vdW-DF3-opt2 gives the monoclinic GeNiV(010) surface in P2_1/m (10.1 Å slab) an E_vac − E_F of 4.8 eV. r²SCAN gives WMn2 in P63/mmc an a-axis lattice constant of 4.675 Å and a c lattice constant of 7.690 Å. r²SCAN predicts that the (110) surface of ScTiCo2 in P4/mmm (4.2 Å film) (remark: doubtful) has a surface energy σ of 2.0 J/m². r²SCAN predicts that Cu substituting for Ge in GeSb2Te4 in R3m (1 in 4) (remark: doubtful: it includes the strain energy of another functional's geometry) has a substitutional energy of 0.4 eV. TASK predicts that the (100) surface of tetragonal BaO2 in I4/mmm (20.8 Å film) has a VBM depth below vacuum of 3.1 eV. PBEsol+DMFT gives Co substituting for Cu in Cu2MnSiSe4 in Pmn21 (1 in 8) a max. long-lived d moment (PM state) of 4.823 Bohr magnetons and an instantaneous d-shell moment (maximum over sites) of 4.842 Bohr magnetons. r²SCAN gives a neutral vacancy on the C sublattice in hexagonal AlAuC2V4 in P-6m2 (cell size N_atoms = 32) a density of states within about 0.4 eV of the Fermi energy of 0.645 states/eV per atom. r²SCAN predicts that monoclinic Ba3MoO6 in C2/m has a computed band gap of 2.4 eV.